{"formula": "4H-SiC", "sg": "P63mc", "case": "+1.5% shear strain between [1-100] and [11-20]", "xc": "G0W0+BSE", "index of refraction n at a wavelength of 589 nm accounting for electron-hole attraction": 2.683, "expt.": "unstrained SiC (4H, P63mc): refractive index = 2.64 (at 600 nm)"}
{"formula": "Li2MgCl4", "sg": "Cmmm", "xc": "HSE06+BSE", "index of refraction n at a wavelength of 589 nm accounting for electron-hole attraction": 1.857}